{"compound": "KLiSnN2", "space_group": "P-4m2", "method": "PBEsol+D3(BJ)", "remark": "without LO-TO splitting", "ω_max(Γ) [cm-1]": 578}
{"compound": "trigonal AlB2N3", "space_group": "P3m1, #156", "method": "MS2", "calculated VBM–CBM gap [eV]": 0.0}